At the DFT (r2SCAN) level, monoclinic Ta4B3 (tantalum boride) (space group Cm, no. 8) shows a volumetric mass density of 14.61 g/cm3, an energy relative to the most stable decomposition products of 61 meV per atom, an energy of cohesion of 7.92 eV per atom and a density of states at the Fermi energy of 0.25 per eV per atom.
According to r2SCAN+U, orthorhombic Fe3ScO6 (iron scandium oxide) (space group Pna2_1, no. 33) has a heat of formation of -2.21 eV per atom.
At the DFT (r2SCAN) level, monoclinic vanadyl arsenate (space group Cc, no. 9) shows a shear modulus of 19 GPa and an E-modulus of 46 GPa.
According to DFT (r2SCAN), rhombohedral Sr7Ti2Ta4O21 (strontium titanium tantalum oxide) (space group R32, no. 155) (no spin) has a heat of formation of -3.36 eV per atom.
According to DFT (r2SCAN), tetragonal La4Sn2O (lanthanum tin oxide) (space group I4/mmm, no. 139) has a net spin moment of 0.21 μB per atom.
At the r2SCAN+rVV10 level, triclinic PtSi2As4 (space group P-1, no. 2) (no spin) shows a volumetric mass density of 6.10 g/cm3 and an energy of cohesion of 4.29 eV per atom.
According to DFT (r2SCAN), monoclinic Sr3Nb2As4 (strontium niobium arsenide) (space group C2/m, no. 12) has a heat of formation of -0.99 eV per atom.
According to diffusion Monte Carlo on cohesion (with LDA's fixed nodes), α-tetraphosphorus pentasulfide has a diffusion Monte Carlo cohesive energy of 3.27 eV per atom.
At the PBEsol+DMFT at 600 K with a fixed double counting level, Ti4CrMnInSb (space group Pmm2) (double counting: fixed, bands: pbesol, kelvin: 600) shows a magnetic-ion character at the poorer band edge in DMFT, set to 0 if gapless or if a wide band determines the gap of 0.00 %.
According to r2SCAN+U, Sr2YCoO5 (space group C2/m) has a calculated min. direct gap of 1.88 eV.
At the DFT (r2SCAN) level, the (121) surface of orthorhombic MgFe4P2 (magnesium iron phosphide) (space group Pnnm, no. 58) shows a γ_surf of 1.60 J/m^2.
According to DFT (r2SCAN), tetragonal LiNbFe2P2 (lithium niobium iron phosphide) (space group P4/nmm, no. 129) has an atomic volume of 13.5 Å³ per atom.
According to r2SCAN+rVV10, BaAgSb (space group I41md) has a shear modulus of 26 GPa and an E-modulus of 65 GPa.
At the DFT (r2SCAN) level, trigonal Mg8VO9 (magnesium vanadium oxide) (space group P-31m, no. 162) shows a heat of formation of -2.89 eV per atom.
According to r2SCAN+rVV10, monoclinic Ge2MoS7 (space group P2, no. 3) has a net spin moment of 0.00 μB per atom.
According to r2SCAN+rVV10, orthorhombic MgB2C2 (space group Pbcn, no. 60) has a bulk modulus B0 of 166 GPa.